We ran r2SCAN+rVV10 on rubidium tribromoplumbate (Cmcm, No. 63) and found that its conduction-band effective mass is 0.60 m₀. We ran r2SCAN on Y5Ge4 (Cmce, No. 64) and found that its orbital-resolved DOS at EF for Y 4d (eV⁻¹ per Y atom) is 0.51, its orbital-resolved DOS at EF for Ge 4s (eV⁻¹ per Ge atom) is 0.018 and its orbital-resolved DOS at EF for Ge 4p (eV⁻¹ per Ge atom) is 0.27. When quaternary Heusler VFeCoAl (F-43m, No. 216) is calculated with r2SCAN, the reflectance at 450 nm is 62 %, the reflectance at 550 nm is 58 %, the reflectance at 633 nm is 55 % and the reflectance at 650 nm is 55 %. We ran r2SCAN on Sc2V4Fe3C3 (C2/c) and found that its largest spin magnetic moment in an atom-centered sphere is 2.59 μB and its altermagnetic stabilisation energy, min E_other − min EAM is -287 meV per magnetic atom. When BaPt2Ga (Pmmn, No. 59) is calculated with r2SCAN, the width of the photon-energy range with hyperbolic dispersion is 0.24 eV and the mean interband ε″ (800–2500 nm) is 20. When MnTe (F-43m) is calculated with r2SCAN+rVV10 shifted to the HSE06 gap, the refractive index extrapolated to infinite wavelength is 2.52, the electronic contribution to the dielectric constant is 6.36, the 589 nm refractive index is 2.74, the Abbe's number is 8.2, the energy at which direct absorption first reaches 1 per micrometre is 3.11 eV and the calculated excess of the optical onset over the energy gap is 0.32 eV. In experiments on MnTe (P63/mmc), the refractive index is 3.26 (at 589 nm). In experiments on MnTe (hexagonal, P63/mmc), the electronic permittivity is 11.5 (single crystal, 300 K, unpolarised light, Kramers-Kronig of IR reflectance). When Hf2RuZn (P4/mmm, No. 123) is calculated with r2SCAN, the Re εr at 633 nm wavelength is 4.6 and the imaginary dielectric function ε2(633 nm) is 24. We ran r2SCAN on YMn2GaC (Cmcm, No. 63) and found that its principal EFG component Vzz at the Y site is -2.12 ×10²¹ V/m², its EFG asymmetry (Y) is 0.19, its principal EFG component Vzz at the Mn site is 4.04 ×10²¹ V/m², its EFG asymmetry (Mn) is 0.95, its Mn NQCC (absolute value) is 32.2 MHz and its highest NQR transition frequency for Mn is 8.59 MHz.